Calculated properties

We ran r²SCAN on the Σ27 (115)[1-10] symmetric tilt grain boundary in CsCl-type RuAl and found that its nearest-neighbor Al-Al distance (shortest) is 2.65 Å, its min. Al-Ru interatomic distance, d_min is 2.37 Å and its nearest-neighbor Ru-Ru distance (shortest) is 2.50 Å. When the Σ35 (513)[11-2] symmetric tilt grain boundary in CsCl-type IrAl is calculated with r²SCAN, the nearest-neighbor Al-Al distance (shortest) is 2.68 Å, the min. Al-Ir interatomic distance, d_min is 2.41 Å and the nearest-neighbor Ir-Ir distance (shortest) is 2.46 Å. When the Σ77 (645)[11-2] symmetric tilt grain boundary in CsCl-type RhAl is calculated with r²SCAN, the nearest-neighbor Al-Al distance (shortest) is 2.40 Å, the min. Al-Rh interatomic distance, d_min is 2.40 Å and the nearest-neighbor Rh-Rh distance (shortest) is 2.59 Å. We ran r²SCAN on cubic Al [Fm-3m] (under a constant hydrostatic pressure of 4 GPa, in tension along [111], other stresses relaxed, stress and strain counted from the hydrostatic state) (remark: past the first instability in r2SCAN) and found that its shortest interatomic distance d(Al–Al) at the highest stress for pairs that were neighbours before straining is 2.69 Å and its max. Al-Al interatomic distance at max. stress (zero-strain neighbor list) is 3.24 Å.